r²SCAN+rVV10 predicts that Ta2Co in I4/mcm has a density of states within about 0.4 eV of the Fermi level of 0.860 states/eV per atom.
r2SCAN predicts that Mg3NiO4 in Cmmm, no. 65 has a net magnetic moment of 0.25 μB/atom.
r²SCAN+SOC gives the (110) surface plane of CaMg4La5 in P4/mmm, no. 123 (thickness t = 11.1 Å) (remark: doubtful: it includes the strain energy of another functional's geometry) a surface energy of 0.79 J/m2.
r²SCAN-L gives a Cd substitutional on Al (Cd_Al) in Mg3Ag4Al in R-3m, no. 166 (1 out of 4) (remark: doubtful: it includes the strain energy of another functional's geometry) a substitution energy of -0.02 eV.